We ran r²SCAN on orthorhombic NiZrMg (Cmcm) and found that its Zr 4d PDOS per atom integrated over occupied states is 3.3, its centroid of the occupied Zr 4d PDOS (E_F = 0) is -2.20 eV, its Ni 3d PDOS per atom integrated over occupied states is 8.8 and its centroid of the occupied Ni 3d PDOS (E_F = 0) is -2.39 eV.

We ran r²SCAN on triclinic SnK4Sb2F14 (P-1) and found that its Sb 5s PDOS per atom integrated over occupied states is 1.6, its DOS-weighted average of E − E_VBM over occupied Sb 5s states is -4.93 eV, its Sb 5p PDOS per atom integrated over occupied states is 1.2, its DOS-weighted average of E − E_VBM over occupied Sb 5p states is -3.42 eV, its F 2p PDOS per atom integrated over occupied states is 5.7 and its DOS-weighted average of E − E_VBM over occupied F 2p states is -2.97 eV.

We ran r²SCAN on monoclinic Ag4Pt3 (C2/m) and found that its Pt 5d PDOS per atom integrated over occupied states is 9.1, its centroid of the occupied Pt 5d PDOS (E_F = 0) is -2.75 eV, its Ag 4d PDOS per atom integrated over occupied states is 9.8 and its centroid of the occupied Ag 4d PDOS (E_F = 0) is -4.52 eV.

When rhombohedral La8O5N3 (R-3m) is calculated with r²SCAN, the La 5d PDOS per atom integrated over occupied states is 1.6, the centroid of the occupied La 5d PDOS (E_F = 0) is -3.04 eV, the La 4f PDOS per atom integrated over occupied states is 0.2, the centroid of the occupied La 4f PDOS (E_F = 0) is -2.94 eV, the O 2p PDOS per atom integrated over occupied states is 4.8 and the centroid of the occupied O 2p PDOS (E_F = 0) is -5.04 eV.

We ran r²SCAN on orthorhombic IrRu5Zr6 (Immm) and found that its Zr 4d PDOS per atom integrated over occupied states is 2.9, its centroid of the occupied Zr 4d PDOS (E_F = 0) is -3.21 eV, its Ru 4d PDOS per atom integrated over occupied states is 7.4, its centroid of the occupied Ru 4d PDOS (E_F = 0) is -2.97 eV, its Ir 5d PDOS per atom integrated over occupied states is 7.9 and its centroid of the occupied Ir 5d PDOS (E_F = 0) is -3.79 eV.

When monoclinic Zr6C3O2N (C2/m) is calculated with r²SCAN, the Zr 4d PDOS per atom integrated over occupied states is 2.7, the centroid of the occupied Zr 4d PDOS (E_F = 0) is -3.94 eV, the C 2p PDOS per atom integrated over occupied states is 3.3, the centroid of the occupied C 2p PDOS (E_F = 0) is -3.68 eV, the O 2p PDOS per atom integrated over occupied states is 5.0 and the centroid of the occupied O 2p PDOS (E_F = 0) is -6.57 eV.

When Nb2O5 (P-1) is calculated with r²SCAN, the Nb 4d PDOS per atom integrated over occupied states is 2.5, the DOS-weighted average of E − E_VBM over occupied Nb 4d states is -3.66 eV, the O 2p PDOS per atom integrated over occupied states is 4.8 and the DOS-weighted average of E − E_VBM over occupied O 2p states is -2.36 eV.

We ran r²SCAN+U on Cs7Cu6F19 (P21/c) and found that its Cs 5p PDOS per atom integrated over occupied states is 6.0, its DOS-weighted average of E − E_VBM over occupied Cs 5p states is -5.53 eV, its Cu 3d PDOS per atom integrated over occupied states is 9.1, its DOS-weighted average of E − E_VBM over occupied Cu 3d states is -2.73 eV, its F 2p PDOS per atom integrated over occupied states is 5.8 and its DOS-weighted average of E − E_VBM over occupied F 2p states is -2.38 eV.

We ran r²SCAN on rhombohedral Al3Au6Eu2 (R-3c) and found that its Eu 5d PDOS per atom integrated over occupied states is 1.7, its centroid of the occupied Eu 5d PDOS (E_F = 0) is -3.31 eV, its Eu 4f PDOS per atom integrated over occupied states is 6.8, its centroid of the occupied Eu 4f PDOS (E_F = 0) is -0.29 eV, its Au 5d PDOS per atom integrated over occupied states is 9.6 and its centroid of the occupied Au 5d PDOS (E_F = 0) is -5.01 eV.

When triclinic C4H6O2S4 (P-1) is calculated with r²SCAN+rVV10, the C 2p PDOS per atom integrated over occupied states is 2.7, the DOS-weighted average of E − E_VBM over occupied C 2p states is -5.03 eV, the H 1s PDOS per atom integrated over occupied states is 0.7, the DOS-weighted average of E − E_VBM over occupied H 1s states is -5.62 eV, the O 2p PDOS per atom integrated over occupied states is 4.5 and the DOS-weighted average of E − E_VBM over occupied O 2p states is -3.81 eV.

We ran r²SCAN+rVV10 on monoclinic ZrU2Tl2Se6 (C2/m) and found that its Tl 6s PDOS per atom integrated over occupied states is 1.9, its centroid of the occupied Tl 6s PDOS (E_F = 0) is -5.69 eV, its Tl 6p PDOS per atom integrated over occupied states is 0.9, its U 6d PDOS per atom integrated over occupied states is 2.1, its U 5f PDOS per atom integrated over occupied states is 3.1 and its centroid of the occupied U 5f PDOS (E_F = 0) is -0.69 eV.

We ran r²SCAN on IrInSn (F-43m) and found that its Sn 5s PDOS per atom integrated over occupied states is 1.3, its centroid of the occupied Sn 5s PDOS (E_F = 0) is -7.92 eV, its Sn 5p PDOS per atom integrated over occupied states is 2.5 and its centroid of the occupied Sn 5p PDOS (E_F = 0) is -3.77 eV.

When orthorhombic Al2CoFe2B2 (Cmmm) is calculated with r²SCAN, the Fe 3d PDOS per atom integrated over occupied states is 6.8, the centroid of the occupied Fe 3d PDOS (E_F = 0) is -3.05 eV, the Co 3d PDOS per atom integrated over occupied states is 8.1, the centroid of the occupied Co 3d PDOS (E_F = 0) is -2.28 eV, the Al 3p PDOS per atom integrated over occupied states is 2.3 and the centroid of the occupied Al 3p PDOS (E_F = 0) is -4.73 eV.

We ran r²SCAN+rVV10 on Fr2AgSbCl6 (Fm-3m) and found that its Ag 4d PDOS per atom integrated over occupied states is 9.9, its DOS-weighted average of E − E_VBM over occupied Ag 4d states is -2.86 eV, its Sb 5s PDOS per atom integrated over occupied states is 1.9, its DOS-weighted average of E − E_VBM over occupied Sb 5s states is -8.05 eV, its Sb 5p PDOS per atom integrated over occupied states is 2.0 and its Cl 3p PDOS per atom integrated over occupied states is 5.6.

We ran r²SCAN+rVV10 on MgTeO3·6H2O (R3) and found that its O 2p PDOS per atom integrated over occupied states is 5.1 and its DOS-weighted average of E − E_VBM over occupied O 2p states is -3.15 eV.

When orthorhombic Pd3Ca2Ge2 (Pmma) is calculated with r²SCAN, the Pd 4d PDOS per atom integrated over occupied states is 9.4, the centroid of the occupied Pd 4d PDOS (E_F = 0) is -3.35 eV, the Ge 4s PDOS per atom integrated over occupied states is 1.6, the centroid of the occupied Ge 4s PDOS (E_F = 0) is -8.71 eV, the Ge 4p PDOS per atom integrated over occupied states is 3.3 and the centroid of the occupied Ge 4p PDOS (E_F = 0) is -2.76 eV.

We ran r²SCAN on half-Heusler NiErSb (F-43m) and found that its Sb 5p PDOS per atom integrated over occupied states is 3.7 and its DOS-weighted average of E − E_VBM over occupied Sb 5p states is -3.39 eV.

We ran r²SCAN+rVV10 on C9H13NO5 (P-1) and found that its C 2p PDOS per atom integrated over occupied states is 2.6, its DOS-weighted average of E − E_VBM over occupied C 2p states is -5.36 eV, its H 1s PDOS per atom integrated over occupied states is 0.7, its DOS-weighted average of E − E_VBM over occupied H 1s states is -5.11 eV, its O 2p PDOS per atom integrated over occupied states is 4.4 and its DOS-weighted average of E − E_VBM over occupied O 2p states is -3.85 eV.

When hexagonal ordered W0.5Mo0.5SeS (P-6m2) is calculated with r²SCAN+rVV10, the W 5d PDOS per atom integrated over occupied states is 5.0, the DOS-weighted average of E − E_VBM over occupied W 5d states is -3.03 eV, the Mo 4d PDOS per atom integrated over occupied states is 5.1, the DOS-weighted average of E − E_VBM over occupied Mo 4d states is -3.84 eV, the Se 4p PDOS per atom integrated over occupied states is 4.2 and the DOS-weighted average of E − E_VBM over occupied Se 4p states is -3.57 eV.

When rhombohedral TlSbF6 (R-3m) is calculated with r²SCAN, the Tl 6s PDOS per atom integrated over occupied states is 2.0, the DOS-weighted average of E − E_VBM over occupied Tl 6s states is -0.81 eV, the Tl 6p PDOS per atom integrated over occupied states is 0.3, the DOS-weighted average of E − E_VBM over occupied Tl 6p states is -3.09 eV, the Sb 5s PDOS per atom integrated over occupied states is 0.6 and the DOS-weighted average of E − E_VBM over occupied Sb 5s states is -7.93 eV.

We ran r²SCAN on monoclinic PaAlBaO5 (C2/c) and found that its Ba 5p PDOS per atom integrated over occupied states is 5.9, its DOS-weighted average of E − E_VBM over occupied Ba 5p states is -10.18 eV, its Al 3p PDOS per atom integrated over occupied states is 0.7, its DOS-weighted average of E − E_VBM over occupied Al 3p states is -2.57 eV, its Pa 6d PDOS per atom integrated over occupied states is 1.6 and its DOS-weighted average of E − E_VBM over occupied Pa 6d states is -2.77 eV.

We ran r²SCAN+rVV10 on monoclinic ordered La2PTe0.5S0.5 (P2/m) and found that its La 5d PDOS per atom integrated over occupied states is 2.0, its La 4f PDOS per atom integrated over occupied states is 0.2, its centroid of the occupied La 4f PDOS (E_F = 0) is -2.34 eV, its P 3p PDOS per atom integrated over occupied states is 3.8, its centroid of the occupied P 3p PDOS (E_F = 0) is -2.57 eV and its Te 5s PDOS per atom integrated over occupied states is 1.5.

We ran r²SCAN+rVV10 on orthorhombic AgLa2RbS4 (Cmcm) and found that its Rb 4p PDOS per atom integrated over occupied states is 6.0, its DOS-weighted average of E − E_VBM over occupied Rb 4p states is -10.08 eV, its Ag 4d PDOS per atom integrated over occupied states is 9.8, its DOS-weighted average of E − E_VBM over occupied Ag 4d states is -3.42 eV, its La 5d PDOS per atom integrated over occupied states is 1.8 and its La 4f PDOS per atom integrated over occupied states is 0.2.

When K2LiMnCl5 (Cmc21) is calculated with r²SCAN+U+rVV10, the K 3p PDOS per atom integrated over occupied states is 6.0, the DOS-weighted average of E − E_VBM over occupied K 3p states is -11.65 eV, the Mn 3d PDOS per atom integrated over occupied states is 5.2, the DOS-weighted average of E − E_VBM over occupied Mn 3d states is -2.81 eV, the Cl 3p PDOS per atom integrated over occupied states is 5.7 and the DOS-weighted average of E − E_VBM over occupied Cl 3p states is -1.87 eV.

We ran r²SCAN+U on tetragonal VInCl2F (P4/mmm) and found that its In 5s PDOS per atom integrated over occupied states is 1.9, its DOS-weighted average of E − E_VBM over occupied In 5s states is -2.93 eV, its In 5p PDOS per atom integrated over occupied states is 0.6, its DOS-weighted average of E − E_VBM over occupied In 5p states is -4.41 eV, its V 3d PDOS per atom integrated over occupied states is 3.5 and its DOS-weighted average of E − E_VBM over occupied V 3d states is -0.92 eV.

We ran r²SCAN on tetragonal AgNi2CoN (P4/mmm) and found that its Co 3d PDOS per atom integrated over occupied states is 7.6, its centroid of the occupied Co 3d PDOS (E_F = 0) is -2.68 eV, its Ni 3d PDOS per atom integrated over occupied states is 8.8, its centroid of the occupied Ni 3d PDOS (E_F = 0) is -1.73 eV, its Ag 4d PDOS per atom integrated over occupied states is 9.8 and its centroid of the occupied Ag 4d PDOS (E_F = 0) is -4.97 eV.

When orthorhombic Zn2MoHf3 (Cmmm) is calculated with r²SCAN, the Hf 5d PDOS per atom integrated over occupied states is 3.3, the centroid of the occupied Hf 5d PDOS (E_F = 0) is -1.87 eV, the Mo 4d PDOS per atom integrated over occupied states is 5.6, the centroid of the occupied Mo 4d PDOS (E_F = 0) is -1.61 eV, the Zn 3d PDOS per atom integrated over occupied states is 9.9 and the centroid of the occupied Zn 3d PDOS (E_F = 0) is -7.20 eV.

We ran r²SCAN+U on Ag2CuCoO4 (P2/m) and found that its Ag 4d PDOS per atom integrated over occupied states is 9.7, its DOS-weighted average of E − E_VBM over occupied Ag 4d states is -3.77 eV, its Cu 3d PDOS per atom integrated over occupied states is 9.0, its DOS-weighted average of E − E_VBM over occupied Cu 3d states is -5.08 eV, its Co 3d PDOS per atom integrated over occupied states is 7.1 and its DOS-weighted average of E − E_VBM over occupied Co 3d states is -2.52 eV.

When monoclinic Ba2Ge2Si (C2/m) is calculated with r²SCAN, the Si 3p PDOS per atom integrated over occupied states is 3.1 and the centroid of the occupied Si 3p PDOS (E_F = 0) is -3.16 eV.

When orthorhombic Sc3YP4 (Cmmm) is calculated with r²SCAN, the Y 4d PDOS per atom integrated over occupied states is 2.1, the Sc 3d PDOS per atom integrated over occupied states is 1.7, the P 3p PDOS per atom integrated over occupied states is 4.1 and the centroid of the occupied P 3p PDOS (E_F = 0) is -2.46 eV.

We ran r²SCAN on rhombohedral Al9Zn3S16 (R3m) and found that its Zn 3d PDOS per atom integrated over occupied states is 10, its centroid of the occupied Zn 3d PDOS (E_F = 0) is -9.28 eV, its Al 3p PDOS per atom integrated over occupied states is 1.6, its S 3p PDOS per atom integrated over occupied states is 4.8 and its centroid of the occupied S 3p PDOS (E_F = 0) is -5.73 eV.

We ran r²SCAN+U on triclinic CuPbF6 (P-1) and found that its Pb 6s PDOS per atom integrated over occupied states is 0.8, its DOS-weighted average of E − E_VBM over occupied Pb 6s states is -7.46 eV, its Pb 6p PDOS per atom integrated over occupied states is 0.6, its DOS-weighted average of E − E_VBM over occupied Pb 6p states is -4.09 eV, its Cu 3d PDOS per atom integrated over occupied states is 9.0 and its DOS-weighted average of E − E_VBM over occupied Cu 3d states is -2.79 eV.